DFT results

TaMoS2Se2 (space group P3m1), +3% biaxial strain in the (0001) plane, other dimensions held
functional: optB88-vdW
remark: doubtful: the average over energy may be far from the value at the Fermi level itself, and can even change the other way
D(E) averaged from about 0.4 eV below to about 0.4 eV above E_F: 0.379 states/eV per atom

LiLa2ZnTl2 (space group P-6m2)
functional: PBE
density: 7.842 g/cm^3
mean distance to the closest neighbouring atom: 3.049 Å
a-axis lattice constant: 4.954 Å
lattice constant c: 7.562 Å
mean bond length between the Tl site and its 3 nearest neighbours: 2.860 Å

Nb4C2PS (space group No. 187), under biaxial strain of +2.4% in the (0001) plane, other dimensions fixed
functional: SevenNet-l3i5 (machine-learned potential)
strain energy: 17.26 meV atom⁻¹
average in-plane stress (tensile positive): 7.788 GPa

Hf3GeO8 (space group No. 111), with the lattice vectors of Hf3ZrO8
functional: revTPSS
computed electronic band gap: 4.1 eV